Relaxed structures from a DFT study of these cases:
- Ti on Ga's site with added H near the interface of amorphous Al2O3 on β-Ga2O3(-201)
- Ti on Ga's site near the interface of amorphous Al2O3 on β-Ga2O3(-201)

They can include metastable forms and reference structures, such as a clean host or a free molecule. Learned potentials proposed many of the starting structures, and made any amorphous part.

A periodic cell (Al48Ga59HO162Ti, net moment 2 μB), relaxed in r2SCAN:
271
Lattice="10.5862 0 0 0.3246 10.5813 0 0 0 25.3893" pbc="T T T"
Al 0.46 9.924 0.028
Ga 5.971 8.668 0.128
Ga 3.681 6.644 0.217
Ga 9.877 2.246 0.345
Ga 7.826 0.134 0.418
Ga 1.692 4.221 0.446
O 3.379 4.845 0.826
O 5.448 6.931 0.791
O 7.605 9.066 1.04
O 0.981 2.659 1.089
O 0.404 5.505 1.072
O 4.765 9.936 1.104
O 9.589 0.459 1.178
O 3.88 1.893 1.237
O 6.202 4.01 1.161
O 8.394 6.122 1.16
O 6.652 1.425 1.262
O 2.614 7.677 1.287
O 10.49 8.482 1.307
O 1.848 10.417 1.312
O 8.805 3.376 1.402
Ga 6.457 5.867 2.019
Ga 4.344 3.749 2.084
Ga 2.077 1.583 2.226
Ga 1.04 7.17 2.238
Ga 8.697 8.011 2.18
Ga 3.215 9.263 2.162
Ga 5.066 0.781 2.418
Ga 7.268 2.887 2.483
Ga 9.378 4.937 2.477
Ga 10.84 10.102 2.625
O 4.938 5.298 3.138
O 7.13 7.34 3.149
O 2.768 3.19 3.156
O 3.315 0.365 3.3
O 5.502 2.515 3.333
O 9.904 6.705 3.262
O 7.664 4.628 3.357
O 2.066 6.025 3.447
O 4.281 8.182 3.436
O 1.49 8.82 3.404
O 0.629 1.062 3.491
O 9.261 9.434 3.458
O 6.454 10.245 3.507
O 8.322 1.757 3.6
O 10.519 3.918 3.566
Ga 3.783 6.485 3.96
Ga 5.999 8.518 3.991
Ga 10.008 2.253 4.144
Ga 1.662 4.335 4.051
Ga 7.793 0.091 4.151
Ga 9.759 6.88 5.132
Ga 3.189 0.515 5.154
Ga 5.369 2.652 5.191
Ga 7.551 4.772 5.205
Ga 1.364 8.967 5.231
O 4.889 0.96 5.723
O 9.259 5.207 5.733
O 7.064 3.087 5.762
O 0.85 7.299 5.787
O 3.041 9.431 5.792
O 4.215 3.852 5.946
O 1.492 4.467 5.923
O 3.632 6.636 5.901
O 8.604 8.055 5.938
O 5.878 8.703 5.884
O 7.677 0.264 5.995
O 2.056 1.716 5.952
O 9.859 2.394 5.996
O 6.395 5.965 5.952
O 10.783 10.171 5.987
Ga 1.879 6.149 6.889
Ga 4.189 8.369 6.855
Ga 0.49 1.157 6.965
Ga 8.099 2.03 7.017
Ga 2.683 3.229 6.972
Ga 10.268 4.136 6.995
Ga 4.856 5.373 6.963
Ga 7.073 7.478 6.959
Ga 9.206 9.597 6.967
Ga 6.259 10.501 6.984
O 9.315 0.772 8.013
O 6.553 1.44 8.026
O 0.919 2.907 7.995
O 8.73 3.56 8.032
O 3.103 5.052 7.998
O 0.35 5.658 7.993
O 5.244 7.124 7.988
O 7.446 9.222 7.991
O 4.712 9.885 7.966
O 2.473 7.839 8.084
O 1.54 0.109 8.206
O 3.729 2.19 8.213
O 5.888 4.32 8.234
O 8.08 6.413 8.226
O 10.221 8.518 8.209
Ga 3.253 0.501 8.772
Ga 5.41 2.64 8.811
Ga 7.579 4.748 8.826
Ga 9.778 6.828 8.808
Ga 1.219 9.123 8.82
H 2.874 7.501 8.901
Ga 9.18 0.918 9.871
Ga 0.781 3.025 9.858
Ga 3.001 5.077 9.88
Ga 5.237 7.217 9.868
Ga 7.359 9.362 9.857
O 0.302 1.337 10.423
O 2.493 3.414 10.418
O 6.904 7.674 10.441
O 9.05 9.803 10.43
O 4.681 5.566 10.462
O 3.12 0.622 10.632
O 8.029 2.112 10.649
O 10.211 4.22 10.641
O 1.819 6.282 10.62
O 4.036 8.421 10.577
O 6.193 10.563 10.621
O 5.295 2.761 10.675
O 7.474 4.885 10.694
O 9.676 6.985 10.675
O 1.233 9.11 10.658
Ga 4.649 9.975 11.63
Ga 1.353 0.291 11.669
Ga 6.484 1.516 11.665
Ga 3.541 2.385 11.684
Ga 8.667 3.644 11.679
Ga 5.711 4.507 11.733
Ga 0.255 5.741 11.691
Ga 7.904 6.612 11.736
Ti 2.462 7.841 11.712
Ga 10.064 8.729 11.707
O 4.744 1.161 12.731
O 1.99 1.807 12.668
O 4.135 3.935 12.687
O 6.334 6.05 12.727
O 8.521 8.161 12.696
O 2.919 9.652 12.69
O 10.715 10.267 12.671
O 6.934 3.284 12.761
O 9.12 5.393 12.791
O 0.644 7.49 12.811
O 5.68 8.887 12.841
O 7.524 0.434 12.852
O 9.717 2.566 12.851
O 1.312 4.67 12.862
O 3.488 6.809 12.997
Ga 9.22 0.889 13.375
Ga 0.82 2.998 13.414
Ga 7.358 9.345 13.434
Ga 2.978 5.106 13.498
Ga 5.191 7.25 13.508
Al 4.673 1.201 14.535
Al 2.8 9.738 14.458
Al 6.888 3.37 14.558
Al 9.139 5.48 14.617
Al 0.555 7.625 14.623
O 6.299 1.749 15.019
O 4.461 10.143 14.963
O 8.546 3.86 15.097
O 0.19 5.954 15.137
O 1.299 0.246 15.164
O 9.085 0.974 15.209
O 0.742 2.918 15.243
O 5.668 4.521 15.232
O 2.164 8.232 15.163
O 2.886 5.038 15.3
O 8.013 6.664 15.333
O 5.335 7.361 15.346
O 7.262 9.481 15.274
O 3.53 2.3 15.372
O 9.986 8.744 15.417
Al 1.858 1.713 16.032
Al 6.438 6.059 15.954
Al 7.308 0.663 16.135
Al 4.069 3.881 16.127
Al 9.641 2.722 16.236
Al 5.566 9.047 16.188
Al 10.501 10.345 16.192
Al 8.463 8.283 16.447
Al 1.355 5.138 16.468
Al 2.343 8.3 16.975
O 5.649 0.118 17.084
O 0.11 1.367 17.142
O 7.974 2.243 17.089
O 10.472 4.164 17.206
O 3.95 9.039 17.273
O 8.725 10.187 17.25
O 6.935 5.229 17.42
O 1.508 6.771 17.353
O 6.752 8.065 17.355
O 2.642 4.148 17.454
O 1.043 9.448 17.464
O 2.608 1.028 17.565
O 5.094 3.498 17.686
O 9.314 7.175 17.718
Al 4.094 0.131 17.934
Al 6.976 3.388 18.117
Al 1.08 0.416 18.303
Al 8.218 5.924 18.384
Al 3.808 4.095 18.744
Al 0.332 7.405 18.702
Al 7.794 0.523 18.832
Al 10.218 4.084 18.939
O 8.466 4.234 19.012
Al 6.628 8.254 19.129
O 6.624 1.895 19.187
O 10.706 5.728 19.567
O 2.102 7.887 19.632
O 4.367 0.426 19.682
O 4.174 5.545 19.671
O 7.484 6.789 19.736
O 4.923 8.323 19.722
O 7.545 9.617 19.718
O 9.149 0.671 19.896
O 0.469 2.851 19.87
O 10.3 8.568 19.932
O 1.172 0.151 19.97
O 3.489 2.919 20.021
Al 3.608 7.159 20.124
Al 5.213 2.047 20.294
Al 1.94 3.048 20.836
Al 4.412 9.694 20.808
Al 10.531 1.255 20.914
Al 1.23 9.083 20.863
Al 9.057 9.588 20.877
O 5.817 3.703 20.978
Al 5.032 5.282 21.349
Al 0.33 5.804 21.316
Al 7.989 6.479 21.409
O 1.667 4.641 21.68
O 9.244 5.222 21.847
O 4.089 6.844 21.809
O 2.914 9.406 21.779
O 8.645 8.017 21.936
O 10.6 10.221 21.93
O 5.396 1.458 21.989
O 1.573 1.801 21.967
O 0.907 7.31 22.007
O 6.409 6.221 22.088
O 5.547 9.298 22.093
O 9.497 2.193 22.241
O 8.144 10.537 22.321
Al 6.162 0.051 22.753
Al 5.612 3.12 22.773
O 4.293 4.393 22.776
Al 5.484 7.624 22.836
Al 8.894 3.718 22.902
Al 9.259 0.631 23.221
Al 2.652 4.741 23.18
O 7.197 3.69 23.499
Al 3.104 9.392 23.568
Al 1.741 1.699 23.69
Al 0.98 7.354 23.741
Al 8.627 8.271 23.686
O 6.918 7.944 24.002
O 3.059 0.512 24.108
O 2.068 3.386 24.159
O 2.193 6.115 24.219
O 9.868 7.021 24.244
O 4.269 8.141 24.195
O 1.526 8.935 24.268
O 0.238 1.009 24.363
O 5.276 2.404 24.417
O 9.763 4.124 24.412
O 9.412 9.71 24.407
O 6.205 10.482 24.508
O 8.26 1.654 24.675
Al 4.494 0.956 25.148
Al 6.826 2.868 25.155
Al 9.588 5.636 25.299

A periodic cell (Al48Ga59HO162Ti, charge +2), relaxed in r2SCAN:
271
Lattice="10.5862 0 0 0.3246 10.5813 0 0 0 25.3893" pbc="T T T"
Al 0.464 9.933 0.018
Ga 5.974 8.675 0.122
Ga 3.683 6.652 0.203
Ga 9.885 2.253 0.338
Ga 7.83 0.137 0.41
Ga 1.693 4.231 0.431
O 3.378 4.853 0.827
O 5.448 6.938 0.791
O 7.603 9.075 1.047
O 0.986 2.674 1.095
O 0.398 5.51 1.076
O 4.768 9.942 1.103
O 9.593 0.464 1.179
O 3.886 1.905 1.234
O 6.213 4.011 1.159
O 8.39 6.126 1.16
O 6.657 1.422 1.268
O 2.617 7.679 1.284
O 10.487 8.484 1.307
O 1.851 10.424 1.31
O 8.824 3.372 1.418
Ga 6.463 5.872 2.006
Ga 4.346 3.751 2.072
Ga 3.217 9.268 2.144
Ga 2.083 1.593 2.218
Ga 1.04 7.172 2.222
Ga 8.694 8.013 2.174
Ga 5.078 0.78 2.399
Ga 7.277 2.883 2.47
Ga 9.391 4.932 2.463
Ga 10.843 10.102 2.616
O 4.949 5.294 3.131
O 2.777 3.192 3.173
O 7.129 7.343 3.161
O 3.323 0.376 3.288
O 5.512 2.511 3.33
O 9.898 6.702 3.255
O 7.677 4.621 3.356
O 2.063 6.028 3.435
O 4.279 8.189 3.426
O 1.49 8.82 3.396
O 0.638 1.059 3.496
O 9.269 9.429 3.467
O 6.449 10.254 3.523
O 8.32 1.762 3.618
O 10.517 3.928 3.59
Ga 3.783 6.487 3.917
Ga 1.665 4.345 4.05
Ga 5.989 8.526 3.985
Ga 7.798 0.087 4.139
Ga 10.014 2.252 4.13
Ga 3.19 0.516 5.128
Ga 9.761 6.873 5.107
Ga 5.386 2.624 5.172
Ga 7.575 4.749 5.188
Ga 1.374 8.951 5.218
O 4.879 0.953 5.744
O 7.065 3.081 5.779
O 9.261 5.216 5.759
O 0.841 7.287 5.764
O 3.047 9.441 5.765
O 4.234 3.814 5.942
O 1.501 4.481 5.93
O 6.428 5.94 5.947
O 3.666 6.594 5.85
O 5.861 8.699 5.888
O 7.681 0.243 5.994
O 2.064 1.703 5.965
O 9.87 2.384 5.993
O 8.621 8.04 5.956
O 10.798 10.155 5.993
Ga 2.683 3.233 6.948
Ga 4.863 5.357 6.892
Ga 1.914 6.221 6.92
Ga 7.065 7.478 6.92
Ga 4.098 8.341 6.886
Ga 0.502 1.132 6.963
Ga 8.11 2.013 6.995
Ga 10.3 4.13 6.964
Ga 9.228 9.586 6.964
Ga 6.251 10.461 6.956
O 5.276 7.108 7.924
O 9.311 0.769 7.998
O 6.559 1.412 8.021
O 0.92 2.897 7.986
O 8.745 3.555 8.033
O 3.12 5.012 7.967
O 0.38 5.639 8.022
O 2.548 7.758 7.978
O 7.447 9.203 7.992
O 4.719 9.852 8.004
O 1.534 0.08 8.231
O 3.712 2.192 8.229
O 5.88 4.326 8.237
O 10.255 8.531 8.228
O 8.067 6.436 8.253
Ga 3.246 0.494 8.741
Ga 9.79 6.837 8.732
Ga 1.377 8.967 8.701
Ga 5.413 2.626 8.751
Ga 7.581 4.749 8.78
Ga 5.147 7.239 9.727
Ga 9.168 0.91 9.838
Ga 0.758 3.046 9.826
Ga 3.007 5.094 9.803
Ga 7.322 9.348 9.837
O 0.275 1.365 10.404
O 2.46 3.466 10.412
O 4.662 5.602 10.439
O 9.011 9.805 10.409
O 6.798 7.665 10.459
O 3.105 0.606 10.626
O 8.01 2.107 10.639
O 5.286 2.748 10.639
O 10.193 4.24 10.638
O 9.72 6.988 10.635
O 1.261 9.075 10.604
O 6.159 10.535 10.627
O 7.454 4.922 10.685
O 1.879 6.329 10.679
O 3.98 8.372 10.654
Ga 1.331 0.314 11.611
Ga 6.472 1.49 11.637
Ga 5.681 4.439 11.637
Ga 8.035 6.627 11.607
Ti 2.444 7.845 11.613
Ga 3.508 2.399 11.651
Ga 8.646 3.633 11.662
Ga 0.236 5.729 11.703
Ga 10.064 8.77 11.656
Ga 4.631 10.023 11.676
H 5.916 6.801 11.867
O 1.972 1.812 12.633
O 4.119 3.958 12.634
O 6.155 6.222 12.618
O 8.508 8.171 12.627
O 10.7 10.295 12.609
O 4.72 1.171 12.712
O 6.915 3.362 12.741
O 2.857 9.597 12.672
O 7.503 0.423 12.832
O 9.695 2.574 12.83
O 1.294 4.673 12.838
O 9.098 5.443 12.769
O 0.701 7.563 12.776
O 5.644 8.88 12.847
O 3.411 6.845 12.966
Ga 9.198 0.894 13.361
Ga 0.799 2.993 13.403
Ga 7.35 9.329 13.438
Ga 2.958 5.102 13.476
Ga 4.991 7.391 13.688
Al 4.659 1.224 14.538
Al 2.759 9.785 14.458
Al 6.888 3.408 14.559
Al 9.127 5.532 14.615
Al 0.564 7.673 14.628
O 4.434 10.157 14.922
O 6.29 1.782 14.974
O 1.268 0.308 15.126
O 8.552 3.905 15.053
O 0.185 5.998 15.093
O 9.065 0.994 15.183
O 0.734 2.969 15.222
O 5.674 4.587 15.193
O 2.17 8.273 15.171
O 3.516 2.339 15.343
O 2.891 5.082 15.269
O 7.97 6.705 15.29
O 7.233 9.496 15.264
O 5.276 7.384 15.449
O 9.97 8.784 15.392
Al 1.837 1.76 16.029
Al 6.438 6.09 15.991
Al 7.291 0.722 16.132
Al 4.062 3.916 16.116
Al 9.629 2.778 16.224
Al 5.555 9.102 16.242
Al 10.482 10.389 16.186
Al 1.351 5.178 16.461
Al 8.452 8.331 16.462
O 5.614 0.185 17.046
O 7.951 2.312 17.021
Al 2.332 8.349 17.009
O 0.09 1.419 17.118
O 10.468 4.209 17.188
O 8.701 10.23 17.239
O 1.484 6.811 17.325
O 3.938 9.104 17.279
O 2.647 4.189 17.424
O 6.951 5.253 17.425
O 6.748 8.109 17.365
O 1.029 9.513 17.437
O 2.585 1.083 17.553
O 5.094 3.533 17.652
O 9.304 7.197 17.697
Al 4.072 0.195 17.942
Al 6.98 3.41 18.112
Al 1.051 0.475 18.304
Al 8.241 5.932 18.399
Al 3.81 4.121 18.729
Al 0.323 7.412 18.705
Al 7.791 0.52 18.86
Al 10.227 4.09 18.93
O 8.475 4.233 19
O 6.628 1.905 19.157
Al 6.627 8.257 19.151
O 10.694 5.741 19.555
O 2.105 7.907 19.589
O 4.372 0.45 19.679
O 4.176 5.567 19.654
O 7.495 6.797 19.739
O 4.921 8.339 19.717
O 7.548 9.623 19.727
O 0.487 2.852 19.84
O 9.165 0.683 19.885
O 10.301 8.581 19.922
O 1.18 0.164 19.96
O 3.495 2.934 19.993
Al 3.603 7.176 20.122
Al 5.223 2.066 20.289
Al 1.951 3.056 20.823
Al 4.414 9.713 20.805
Al 10.541 1.264 20.918
Al 1.236 9.098 20.851
Al 9.066 9.589 20.889
O 5.823 3.718 20.957
Al 5.032 5.295 21.338
Al 0.33 5.81 21.31
Al 7.992 6.484 21.418
O 1.668 4.648 21.664
O 9.249 5.228 21.844
O 4.085 6.853 21.803
O 2.915 9.41 21.766
O 8.653 8.023 21.936
O 10.606 10.228 21.925
O 5.409 1.472 21.979
O 1.578 1.812 21.955
O 0.917 7.318 21.99
O 6.407 6.232 22.082
O 5.545 9.311 22.091
O 9.505 2.201 22.236
O 8.15 10.546 22.317
Al 6.167 0.062 22.751
Al 5.616 3.133 22.763
O 4.292 4.396 22.757
Al 5.484 7.634 22.831
Al 8.9 3.725 22.9
Al 9.262 0.642 23.218
Al 2.653 4.748 23.167
O 7.201 3.7 23.489
Al 3.106 9.398 23.558
Al 1.744 1.708 23.679
Al 0.985 7.362 23.727
Al 8.629 8.28 23.685
O 6.92 7.953 23.999
O 3.061 0.52 24.099
O 2.067 3.395 24.151
O 2.193 6.118 24.215
O 9.873 7.03 24.238
O 4.268 8.145 24.193
O 1.528 8.942 24.262
O 0.241 1.02 24.361
O 5.277 2.417 24.409
O 9.761 4.129 24.418
O 9.411 9.721 24.407
O 6.21 10.493 24.508
O 8.263 1.667 24.678
Al 4.494 0.97 25.134
Al 6.828 2.878 25.138
Al 9.586 5.648 25.292

A periodic cell (Al48Ga59HO162Ti, charge +2), relaxed in r2SCAN:
271
Lattice="10.5862 0 0 0.3246 10.5813 0 0 0 25.3893" pbc="T T T"
Al 0.457 9.935 0.017
Ga 5.969 8.676 0.121
Ga 3.677 6.656 0.202
Ga 9.878 2.257 0.336
Ga 7.824 0.139 0.41
Ga 1.687 4.235 0.429
O 3.372 4.857 0.83
O 5.442 6.942 0.795
O 0.979 2.679 1.096
O 0.39 5.514 1.075
O 7.595 9.078 1.051
O 4.762 9.946 1.104
O 9.587 0.468 1.18
O 3.88 1.909 1.235
O 6.207 4.013 1.159
O 8.382 6.129 1.161
O 6.651 1.424 1.272
O 2.613 7.682 1.285
O 10.481 8.489 1.308
O 1.846 10.429 1.31
O 8.82 3.375 1.421
Ga 6.459 5.877 2.007
Ga 4.341 3.755 2.072
Ga 3.212 9.274 2.144
Ga 2.078 1.599 2.217
Ga 1.034 7.178 2.22
Ga 8.689 8.019 2.175
Ga 5.074 0.784 2.4
Ga 7.272 2.889 2.47
Ga 9.386 4.937 2.463
Ga 10.838 10.111 2.614
O 4.945 5.298 3.133
O 2.773 3.198 3.177
O 7.125 7.348 3.166
O 3.318 0.382 3.289
O 5.508 2.516 3.333
O 9.892 6.71 3.253
O 7.672 4.628 3.359
O 2.058 6.036 3.437
O 4.276 8.197 3.428
O 1.486 8.829 3.394
O 0.632 1.066 3.498
O 9.265 9.437 3.469
O 6.444 10.26 3.53
O 8.314 1.772 3.624
O 10.512 3.936 3.591
Ga 3.78 6.494 3.913
Ga 1.659 4.352 4.049
Ga 5.986 8.531 3.991
Ga 7.794 0.095 4.142
Ga 10.009 2.26 4.133
Ga 3.188 0.524 5.127
Ga 9.751 6.889 5.104
Ga 5.385 2.633 5.175
Ga 7.575 4.762 5.191
Ga 1.37 8.967 5.214
O 4.873 0.963 5.749
O 7.056 3.101 5.791
O 9.262 5.23 5.758
O 0.832 7.303 5.755
O 3.043 9.451 5.767
O 1.5 4.493 5.932
O 3.668 6.603 5.85
O 8.611 8.057 5.949
O 5.854 8.703 5.897
O 7.678 0.262 5.997
O 2.062 1.713 5.964
O 9.868 2.399 5.996
O 4.238 3.823 5.955
O 6.428 5.949 5.963
O 10.795 10.166 5.996
Ga 2.683 3.235 6.944
Ga 4.865 5.37 6.899
Ga 1.904 6.239 6.898
Ga 7.069 7.488 6.932
Ga 4.097 8.349 6.884
Ga 0.498 1.145 6.964
Ga 8.107 2.027 6.999
Ga 10.294 4.149 6.973
Ga 9.224 9.596 6.965
Ga 6.248 10.479 6.963
O 5.268 7.116 7.949
O 9.313 0.783 7.999
O 6.548 1.443 8.023
O 0.921 2.912 7.987
O 8.734 3.573 8.029
O 3.119 5.032 7.953
O 0.386 5.656 8.037
O 2.542 7.766 7.97
O 7.449 9.229 7.984
O 4.72 9.856 8.016
O 1.537 0.091 8.227
O 3.713 2.204 8.241
O 8.075 6.438 8.247
O 10.248 8.534 8.228
O 5.837 4.38 8.308
Ga 1.37 8.978 8.687
Ga 3.246 0.504 8.752
Ga 5.409 2.651 8.782
Ga 7.574 4.761 8.795
Ga 9.784 6.845 8.777
Ga 2.864 5.141 9.741
Ga 5.178 7.378 9.739
Ga 9.182 0.927 9.838
Ga 0.761 3.049 9.83
Ga 7.34 9.393 9.83
O 0.29 1.373 10.401
O 2.463 3.5 10.404
O 6.83 7.715 10.421
O 9.022 9.827 10.406
O 4.536 5.727 10.535
O 5.841 -0.001 10.609
O 3.109 0.63 10.635
O 8.029 2.121 10.634
O 10.204 4.255 10.626
O 3.955 8.427 10.647
O 1.251 9.098 10.592
O 5.302 2.796 10.67
O 7.45 4.891 10.687
O 1.84 6.38 10.668
O 9.683 7.006 10.668
H 4.183 6.098 11.393
Ga 1.334 0.344 11.629
Ga 6.496 1.509 11.649
Ga 3.533 2.434 11.648
Ti 2.39 7.918 11.627
Ga 8.68 3.641 11.662
Ga 0.194 5.752 11.716
Ga 7.866 6.637 11.699
Ga 10.024 8.766 11.655
Ga 4.648 10.048 11.677
Ga 5.798 4.431 11.786
O 1.991 1.845 12.628
O 4.133 3.992 12.632
O 10.702 10.293 12.597
O 4.726 1.184 12.715
O 6.287 6.071 12.667
O 8.505 8.173 12.658
O 2.849 9.602 12.68
O 7.528 0.432 12.826
O 9.73 2.574 12.823
O 6.967 3.273 12.782
O 1.306 4.699 12.829
O 9.108 5.432 12.772
O 3.522 6.786 12.817
O 0.729 7.577 12.791
O 5.671 8.906 12.818
Ga 9.219 0.903 13.367
Ga 0.819 3.021 13.412
Ga 7.357 9.356 13.44
Ga 2.962 5.124 13.498
Ga 5.184 7.28 13.513
Al 4.661 1.223 14.538
Al 2.779 9.759 14.471
Al 6.908 3.378 14.602
Al 9.13 5.519 14.613
Al 0.564 7.663 14.643
O 4.447 10.159 14.919
O 6.292 1.755 14.991
O 1.284 0.291 15.122
O 8.57 3.891 15.066
O 0.19 5.985 15.093
O 9.078 0.99 15.187
O 0.75 2.966 15.229
O 5.675 4.547 15.212
O 2.177 8.245 15.165
O 3.52 2.337 15.343
O 2.898 5.09 15.282
O 7.991 6.696 15.302
O 5.306 7.377 15.329
O 7.247 9.493 15.265
O 9.973 8.774 15.397
Al 1.848 1.744 16.025
Al 6.431 6.092 15.965
Al 7.287 0.694 16.14
Al 4.071 3.907 16.123
Al 9.636 2.763 16.232
Al 5.548 9.07 16.19
Al 10.48 10.376 16.194
Al 8.45 8.305 16.449
Al 1.347 5.16 16.467
O 5.624 0.146 17.05
O 7.948 2.298 17.023
Al 2.333 8.324 17.005
O 0.101 1.405 17.119
O 10.467 4.195 17.196
O 8.707 10.217 17.242
O 1.478 6.794 17.329
O 6.729 8.072 17.337
O 3.942 9.07 17.255
O 2.646 4.172 17.423
O 6.942 5.244 17.406
O 1.036 9.496 17.435
O 2.599 1.056 17.546
O 5.09 3.519 17.667
O 9.3 7.189 17.7
Al 4.083 0.159 17.933
Al 6.972 3.401 18.111
Al 1.067 0.456 18.299
Al 8.223 5.925 18.386
Al 3.802 4.109 18.735
Al 0.315 7.403 18.706
Al 7.782 0.509 18.858
Al 10.215 4.087 18.936
O 8.463 4.231 18.997
Al 6.614 8.246 19.128
O 6.622 1.894 19.158
O 10.69 5.735 19.559
O 2.098 7.901 19.589
O 4.367 0.436 19.673
O 4.164 5.558 19.656
O 7.479 6.788 19.729
O 4.91 8.331 19.71
O 7.537 9.606 19.715
O 0.472 2.849 19.848
O 9.148 0.672 19.892
O 10.295 8.575 19.921
O 1.169 0.16 19.958
O 3.482 2.923 19.998
Al 3.595 7.168 20.12
Al 5.213 2.056 20.284
Al 1.939 3.051 20.826
Al 4.408 9.703 20.802
Al 10.529 1.258 20.915
Al 1.227 9.093 20.851
Al 9.056 9.582 20.883
O 5.812 3.71 20.955
Al 5.025 5.289 21.337
Al 0.322 5.806 21.313
Al 7.982 6.479 21.408
O 1.659 4.643 21.667
O 9.24 5.223 21.842
O 4.079 6.849 21.802
O 2.908 9.406 21.764
O 8.644 8.016 21.93
O 10.598 10.223 21.926
O 5.4 1.464 21.977
O 1.567 1.806 21.957
O 0.91 7.314 21.991
O 6.4 6.227 22.08
O 5.537 9.305 22.09
O 9.494 2.197 22.237
O 8.141 10.535 22.318
Al 6.157 0.056 22.75
Al 5.607 3.127 22.759
O 4.286 4.393 22.758
Al 5.478 7.628 22.83
Al 8.89 3.722 22.898
Al 9.254 0.637 23.215
Al 2.647 4.746 23.167
O 7.191 3.697 23.487
Al 3.099 9.396 23.556
Al 1.736 1.706 23.68
Al 0.977 7.361 23.728
Al 8.622 8.28 23.678
O 6.914 7.951 23.998
O 3.053 0.517 24.101
O 2.061 3.393 24.152
O 2.185 6.115 24.218
O 9.864 7.03 24.237
O 4.261 8.141 24.193
O 1.521 8.941 24.263
O 0.233 1.02 24.362
O 5.268 2.413 24.408
O 9.751 4.128 24.418
O 9.403 9.72 24.409
O 6.201 10.491 24.508
O 8.254 1.668 24.68
Al 4.485 0.968 25.136
Al 6.818 2.877 25.136
Al 9.577 5.649 25.291
